DFT results

compound & space group & theory & result \\
\hline
triclinic CsK2Fe3(P2O7)2Cl & P-1, No. 2 & r2SCAN+U & elastic stiffness C11 120 GPa; elastic stiffness C12 21.8 GPa; elastic stiffness C13 28.1 GPa; elastic stiffness C22 85.2 GPa; elastic stiffness C23 17.9 GPa; elastic stiffness C33 83.5 GPa \\
orthorhombic Ba3Ga2SnGe & Imm2, No. 44 & DFT (r2SCAN) & elastic stiffness C44 19.6 GPa; elastic stiffness C55 16.2 GPa; elastic stiffness C66 32.7 GPa \\
Nd2NiO4 & Cmce & r2SCAN+U & elastic stiffness C11 233 GPa; elastic stiffness C12 101 GPa; elastic stiffness C13 109 GPa; elastic stiffness C22 295 GPa; elastic stiffness C23 120 GPa; elastic stiffness C33 208 GPa \\
monoclinic Ba6Te3Se2S & C2/m, No. 12 & r2SCAN+rVV10 & elastic stiffness C44 36.2 GPa; elastic stiffness C55 17.6 GPa; elastic stiffness C66 15.6 GPa; elastic stiffness C15 9.7 GPa; elastic stiffness C25 -5.1 GPa; elastic stiffness C35 -4.5 GPa \\
Ba3MoO6 & P21/c & DFT (r2SCAN) & elastic stiffness C11 142 GPa; elastic stiffness C12 104 GPa; elastic stiffness C13 75.7 GPa; elastic stiffness C22 138 GPa; elastic stiffness C23 62.2 GPa; elastic stiffness C33 165 GPa \\
orthorhombic HfZr2O & Pnna, No. 52 & DFT (r2SCAN) & elastic stiffness C11 274 GPa; elastic stiffness C12 81.5 GPa; elastic stiffness C13 79.6 GPa; elastic stiffness C22 279 GPa; elastic stiffness C23 85.6 GPa; elastic stiffness C33 266 GPa \\
monoclinic Mg5NiO6 & C2/m, No. 12 & r2SCAN+U & elastic stiffness C44 123 GPa; elastic stiffness C55 123 GPa; elastic stiffness C66 134 GPa; elastic stiffness C15 14.7 GPa; elastic stiffness C25 -15.0 GPa; elastic stiffness C35 0.0 GPa \\
monoclinic KPuP2S7 & P2_1/c, No. 14 & DFT (r2SCAN) & elastic stiffness C46 1.7 GPa \\